- SrPbTi2O6 (#123): r2SCAN (remark: doubtful) CBM effective mass 0.67 mₑ
- TiSi3O8 (R3m), +1.12% shear strain between [0001] and [1-100]: PBE (remark: doubtful) CBM effective mass 4.29 mₑ
- beta-NaFeO2-type zinc germanium nitride: PBE CBM effective mass 0.18 mₑ
- Sc2In2AlN5 (C2/m): r2SCAN CBM effective mass 0.55 mₑ
- Cs2PbSnCl6 (#123): PBEsol CBM effective mass 0.20 mₑ
- ordered AlSb0.25As0.5P0.25 (#111), in the unit cell of Ga4SbAs2P: LDA CBM effective mass 0.20 mₑ
- ScB7N8 (#8): LDA (remark: doubtful) CBM effective mass 3.59 mₑ
- ordered PbHf0.5Ti0.5O3 (#225): SCAN CBM effective mass 0.85 mₑ